Task: estimate the DFT (r2SCAN) result for hexagonal Pd-In-Bi compound Pd6InBi2(10-10) [P-62m] (6.5 Å thin film).
Answer: work function φ 4.3 eV

Q: What does DFT (r2SCAN) give for tetragonal Rh-Pt compound RhPt3(100) [I4/mmm] (9.7 Å thin film)?
A: The work function φ is 5.6 eV.

Task: estimate the DFT (PBEsol) result for tetragonal Hf-Mn-Fe compound Hf4MnFe3(110) [P4/mmm] (11.0 Å thin film).
Answer: work function φ 4.4 eV

Task: estimate the DFT (r2SCAN) result for tetragonal Pt-Au compound Pt3Au(110) [P4/mmm] (3.9 Å thin film).
Answer: work function φ 5.7 eV

Task: estimate the DFT (r2SCAN) result for monoclinic V-Pd compound V5Pd7(100) [C2/m] (8.1 Å thin film) (remark: doubtful: the cells may be in different spin or electronic states, so their differences needn't come from the stated change).
Answer: work function φ 4.4 eV

Q: What does vdW-DF3-opt1 give for the (11-20) surface of Ba2PdGe [R3m] (4.5 Å film)?
A: The work function φ is 2.9 eV.

Q: What does mBEEF give for tetragonal Y-Ni-Cu compound YNi2Cu4(101) [I4/mmm] (3.8 Å thin film)?
A: The work function φ is 4.7 eV.

Q: What does r2SCAN+D3(BJ)-ATM give for rhombohedral Ba-Pd-Ag-Zn compound BaPdAgZn(11-20) [R3m] (11.2 Å thin film)?
A: The work function φ is 3.0 eV.

Q: What does DFT (r2SCAN) give for monoclinic Ni-Cu compound Ni3Cu(010) [C2/m] (3.7 Å thin film)?
A: The work function φ is 4.4 eV.

Task: estimate the DFT (PBEsol) result for orthorhombic Ba-Ag compound BaAg(010) [Pnma] (4.9 Å thin film).
Answer: work function φ 2.6 eV

Q: What does DFT (PBEsol) give for orthorhombic Y-Ni-Sn compound Y2Ni2Sn(010) [Immm] (5.6 Å thin film)?
A: The work function φ is 3.9 eV.

Q: What does HSE12s give for the (10-10) surface of NiZn2Al6 [P-62m] (17.9 Å film) (remark: doubtful)?
A: The work function φ is 4.5 eV.

Q: What does WC give for the (110) surface of MgZrPdZn [F-43m] (13.7 Å film)?
A: The work function φ is 3.4 eV.

Q: What does DFT (r2SCAN) give for orthorhombic Co-Pt compound Co2Pt(100) [Pnma] (5.1 Å thin film)?
A: The work function φ is 4.7 eV.

Task: estimate the LDA+SOC result for tetragonal FePdOTe(100) [P4/nmm] (5.8 Å thin film).
Answer: work function φ 4.8 eV

Q: What does DFT (PBEsol) give for hexagonal Ta-Ni-Cu compound TaNiCu(11-20) [P-6m2] (4.1 Å thin film)?
A: The work function φ is 4.8 eV.